{"formula": "Mg3BN3", "sg": "P4/mmm, no. 123", "case": "at p = 10 GPa", "xc": "PET-OMAD-S (machine-learned potential)", "elastic stiffness coefficient c44 [GPa]": 29.53, "ν_VRH": 0.327}
{"formula": "CdPt5Sb", "sg": "P4/mmm", "xc": "PET-OMat-S (machine-learned potential)", "elastic stiffness coefficient c44 [GPa]": 58.26, "ν_VRH": 0.362, "longitudinal wave velocity of the polycrystalline aggregate [km s⁻¹]": 3.838, "transverse acoustic velocity v_T in polycrystalline form [km s⁻¹]": 1.784, "Debye characteristic temperature from elastic data [K]": 228.6}
{"formula": "Ca2GaSn", "sg": "P4/mmm, no. 123", "xc": "PET-OMat-S (machine-learned potential)", "elastic stiffness coefficient c44 [GPa]": 31.22, "ν_VRH": 0.272, "longitudinal wave velocity of the polycrystalline aggregate [km s⁻¹]": 3.860, "transverse acoustic velocity v_T in polycrystalline form [km s⁻¹]": 2.161, "Debye characteristic temperature from elastic data [K]": 238.9}
{"formula": "MnAl5", "sg": "P-62m, no. 189", "xc": "LDA", "elastic stiffness coefficient c44 [GPa]": 64.76, "ν_VRH": 0.273, "longitudinal wave velocity of the polycrystalline aggregate [km s⁻¹]": 7.521, "transverse acoustic velocity v_T in polycrystalline form [km s⁻¹]": 4.202, "Debye characteristic temperature from elastic data [K]": 581.4}
{"formula": "Y2Se3", "sg": "R-3c, no. 167", "xc": "MACE-MPA-0+D3(BJ) (machine-learned potential)", "elastic stiffness coefficient c44 [GPa]": 25.89, "ν_VRH": 0.347, "longitudinal wave velocity of the polycrystalline aggregate [km s⁻¹]": 4.207, "transverse acoustic velocity v_T in polycrystalline form [km s⁻¹]": 2.035, "Debye characteristic temperature from elastic data [K]": 223.7}
{"formula": "GaBr2I", "sg": "P63/mmc, no. 194", "xc": "LDA", "remark": "doubtful: it relaxed to a cell whose proportions differ from the given one's by over 8%", "elastic stiffness coefficient c44 [GPa]": -13.86}
{"formula": "SnHgS2", "sg": "R-3m", "xc": "MACE-MPA-0 (machine-learned potential)", "elastic stiffness coefficient c44 [GPa]": 2.82, "ν_VRH": 0.275}
{"formula": "CaAg2Zn2", "sg": "I4/mmm, no. 139", "xc": "SevenNet-l3i5 (machine-learned potential)", "elastic stiffness coefficient c44 [GPa]": 18.40, "ν_VRH": 0.420, "longitudinal wave velocity of the polycrystalline aggregate [km s⁻¹]": 3.478, "transverse acoustic velocity v_T in polycrystalline form [km s⁻¹]": 1.290, "Debye characteristic temperature from elastic data [K]": 158.5}
{"formula": "Be3Cd2Zn2S7", "sg": "R3m, no. 160", "xc": "PET-OMAD-S (machine-learned potential)", "elastic stiffness coefficient c44 [GPa]": 25.93, "ν_VRH": 0.315, "longitudinal wave velocity of the polycrystalline aggregate [km s⁻¹]": 5.454, "transverse acoustic velocity v_T in polycrystalline form [km s⁻¹]": 2.837, "Debye characteristic temperature from elastic data [K]": 358.1}
{"formula": "YCuZnAl", "sg": "R3m, no. 160", "xc": "PET-MAD-S 1.6 (machine-learned potential)", "elastic stiffness coefficient c44 [GPa]": 45.57, "ν_VRH": 0.248, "longitudinal wave velocity of the polycrystalline aggregate [km s⁻¹]": 5.061, "transverse acoustic velocity v_T in polycrystalline form [km s⁻¹]": 2.929, "Debye characteristic temperature from elastic data [K]": 366.5}
{"formula": "CdCo3O4", "sg": "R3m, no. 160", "xc": "PET-OMat-S (machine-learned potential)", "remark": "not the ground state", "elastic stiffness coefficient c44 [GPa]": 19.53, "ν_VRH": 0.400, "longitudinal wave velocity of the polycrystalline aggregate [km s⁻¹]": 5.157, "transverse acoustic velocity v_T in polycrystalline form [km s⁻¹]": 2.108, "Debye characteristic temperature from elastic data [K]": 299.5}
{"formula": "Cd5SSe3Te", "sg": "R3m, no. 160", "xc": "SevenNet-l3i5 (machine-learned potential)", "elastic stiffness coefficient c44 [GPa]": 21.25, "ν_VRH": 0.358, "longitudinal wave velocity of the polycrystalline aggregate [km s⁻¹]": 3.593, "transverse acoustic velocity v_T in polycrystalline form [km s⁻¹]": 1.690, "Debye characteristic temperature from elastic data [K]": 196.2}
{"formula": "C2GeSi9", "sg": "P3m1", "xc": "PET-MAD-S 1.6 (machine-learned potential)", "elastic stiffness coefficient c44 [GPa]": 57.47, "ν_VRH": 0.240, "Vickers hardness (empirical model) [GPa]": 9.734, "longitudinal wave velocity of the polycrystalline aggregate [km s⁻¹]": 8.136, "transverse acoustic velocity v_T in polycrystalline form [km s⁻¹]": 4.759, "Debye characteristic temperature from elastic data [K]": 611.2}
{"formula": "Nb2Ru4Mo3", "sg": "P-3m1, no. 164", "xc": "PET-OMAD-S (machine-learned potential)", "elastic stiffness coefficient c44 [GPa]": 50.89, "ν_VRH": 0.387, "longitudinal wave velocity of the polycrystalline aggregate [km s⁻¹]": 5.492, "transverse acoustic velocity v_T in polycrystalline form [km s⁻¹]": 2.359, "Debye characteristic temperature from elastic data [K]": 321.0}
{"formula": "Cs2CaI2Cl2", "sg": "I4/mmm, no. 139", "xc": "PET-MAD-S 1.6 (machine-learned potential)", "elastic stiffness coefficient c44 [GPa]": 4.55, "highest Gamma-point phonon wavenumber of the calculated cell [cm-1]": 246.6, "ν_VRH": 0.300, "longitudinal wave velocity of the polycrystalline aggregate [km s⁻¹]": 2.562, "transverse acoustic velocity v_T in polycrystalline form [km s⁻¹]": 1.368, "Debye characteristic temperature from elastic data [K]": 126.5}
{"formula": "Cs2SnCl4I2", "sg": "I4/mmm, no. 139", "xc": "PET-OMAD-S (machine-learned potential)", "elastic stiffness coefficient c44 [GPa]": 6.78, "highest Gamma-point phonon wavenumber of the calculated cell [cm-1]": 276.8, "ν_VRH": 0.264, "longitudinal wave velocity of the polycrystalline aggregate [km s⁻¹]": 2.074, "transverse acoustic velocity v_T in polycrystalline form [km s⁻¹]": 1.174, "Debye characteristic temperature from elastic data [K]": 118.9}
{"formula": "Zr4InAl", "sg": "P-6m2, no. 187", "xc": "MACE-MPA-0 (machine-learned potential)", "elastic stiffness coefficient c44 [GPa]": 50.78, "ν_VRH": 0.291, "longitudinal wave velocity of the polycrystalline aggregate [km s⁻¹]": 5.082, "transverse acoustic velocity v_T in polycrystalline form [km s⁻¹]": 2.760, "Debye characteristic temperature from elastic data [K]": 330.1}
{"formula": "Mn3FeNi2", "sg": "P4/mmm, no. 123", "xc": "SevenNet-l3i5 (machine-learned potential)", "remark": "doubtful: it relaxed to a cell whose proportions differ from the given one's by over 8%", "elastic stiffness coefficient c44 [GPa]": 112.5, "ν_VRH": 0.396}
{"formula": "MoNi2", "sg": "P6/mmm", "xc": "EAM (force field)", "elastic stiffness coefficient c44 [GPa]": 27.37, "ν_VRH": 0.334, "longitudinal wave velocity of the polycrystalline aggregate [km s⁻¹]": 4.652, "transverse acoustic velocity v_T in polycrystalline form [km s⁻¹]": 2.321, "Debye characteristic temperature from elastic data [K]": 328.6}
{"formula": "HgZnS2", "sg": "P3m1, no. 156", "xc": "PET-OMAD-S (machine-learned potential)", "elastic stiffness coefficient c44 [GPa]": 20.14, "ν_VRH": 0.347, "longitudinal wave velocity of the polycrystalline aggregate [km s⁻¹]": 3.900, "transverse acoustic velocity v_T in polycrystalline form [km s⁻¹]": 1.887, "Debye characteristic temperature from elastic data [K]": 225.0}
{"formula": "HfTiMoCu", "sg": "F-43m, no. 216", "xc": "PBEsol", "elastic stiffness coefficient c44 [GPa]": 74.82, "direction-averaged Drude plasma frequency [eV]": 4.609, "ρ × λ (directional average) [10⁻¹⁶ Ω m²]": 9.715, "ν_VRH": 0.332, "longitudinal wave velocity of the polycrystalline aggregate [km s⁻¹]": 4.926, "transverse acoustic velocity v_T in polycrystalline form [km s⁻¹]": 2.473}
{"formula": "ZrCuIn2", "sg": "P4/mmm, no. 123", "xc": "MACE-MPA-0 (machine-learned potential)", "elastic stiffness coefficient c44 [GPa]": 65.69, "ν_VRH": 0.259, "longitudinal wave velocity of the polycrystalline aggregate [km s⁻¹]": 4.467, "transverse acoustic velocity v_T in polycrystalline form [km s⁻¹]": 2.547, "Debye characteristic temperature from elastic data [K]": 311.8}
{"formula": "TiTe4", "sg": "P4/mcc, no. 124", "xc": "PET-OMAD-S (machine-learned potential)", "elastic stiffness coefficient c44 [GPa]": 14.06, "ν_VRH": 0.220, "longitudinal wave velocity of the polycrystalline aggregate [km s⁻¹]": 3.211, "transverse acoustic velocity v_T in polycrystalline form [km s⁻¹]": 1.924, "Debye characteristic temperature from elastic data [K]": 207.6}
{"formula": "Ag2PbSnCl6", "sg": "R3, no. 146", "xc": "PET-OMat-S (machine-learned potential)", "elastic stiffness coefficient c44 [GPa]": 3.92, "highest Gamma-point phonon wavenumber of the calculated cell [cm-1]": 217.7, "ν_VRH": 0.407, "longitudinal wave velocity of the polycrystalline aggregate [km s⁻¹]": 2.243, "transverse acoustic velocity v_T in polycrystalline form [km s⁻¹]": 0.887, "Debye characteristic temperature from elastic data [K]": 97.32}
{"formula": "YZrSb", "sg": "P4/nmm, no. 129", "xc": "PET-MAD-S 1.6 (machine-learned potential)", "elastic stiffness coefficient c44 [GPa]": 37.72, "ν_VRH": 0.297}
{"formula": "YZrPd2Sb2", "sg": "P-3m1", "xc": "MACE-MPA-0 (machine-learned potential)", "elastic stiffness coefficient c44 [GPa]": 39.18, "ν_VRH": 0.339, "longitudinal wave velocity of the polycrystalline aggregate [km s⁻¹]": 4.226, "transverse acoustic velocity v_T in polycrystalline form [km s⁻¹]": 2.086, "Debye characteristic temperature from elastic data [K]": 250.8}
{"formula": "TaNbMoP3", "sg": "R3, no. 146", "xc": "PET-OMAD-S (machine-learned potential)", "elastic stiffness coefficient c44 [GPa]": 183.0, "ν_VRH": 0.264, "longitudinal wave velocity of the polycrystalline aggregate [km s⁻¹]": 6.318, "transverse acoustic velocity v_T in polycrystalline form [km s⁻¹]": 3.577, "Debye characteristic temperature from elastic data [K]": 480.0}
{"formula": "Ga7As3Sb4", "sg": "R3m, no. 160", "xc": "PBEsol", "elastic stiffness coefficient c44 [GPa]": 30.62, "ν_VRH": 0.256, "Vickers hardness (empirical model) [GPa]": 5.046, "longitudinal wave velocity of the polycrystalline aggregate [km s⁻¹]": 4.312, "transverse acoustic velocity v_T in polycrystalline form [km s⁻¹]": 2.471, "Debye characteristic temperature from elastic data [K]": 275.9}
{"formula": "Cu3VO3Te", "sg": "R3m, no. 160", "xc": "PBEsol", "elastic stiffness coefficient c44 [GPa]": 0.34}
{"formula": "AgPt2Zn2Ga2", "sg": "R-3m, no. 166", "xc": "PET-MAD-S 1.6 (machine-learned potential)", "elastic stiffness coefficient c44 [GPa]": 23.26, "ν_VRH": 0.355, "longitudinal wave velocity of the polycrystalline aggregate [km s⁻¹]": 3.679, "transverse acoustic velocity v_T in polycrystalline form [km s⁻¹]": 1.745, "Debye characteristic temperature from elastic data [K]": 232.3}
{"formula": "Sc3AgAl2", "sg": "P4/mmm, no. 123", "xc": "SevenNet-l3i5 (machine-learned potential)", "elastic stiffness coefficient c44 [GPa]": 40.46, "ν_VRH": 0.400, "longitudinal wave velocity of the polycrystalline aggregate [km s⁻¹]": 4.792, "transverse acoustic velocity v_T in polycrystalline form [km s⁻¹]": 1.956, "Debye characteristic temperature from elastic data [K]": 243.9}
{"formula": "Cd4Zn2Se5Te", "sg": "P3m1, no. 156", "xc": "PET-OMat-S (machine-learned potential)", "elastic stiffness coefficient c44 [GPa]": 14.72, "ν_VRH": 0.337, "longitudinal wave velocity of the polycrystalline aggregate [km s⁻¹]": 3.526, "transverse acoustic velocity v_T in polycrystalline form [km s⁻¹]": 1.748, "Debye characteristic temperature from elastic data [K]": 190.5}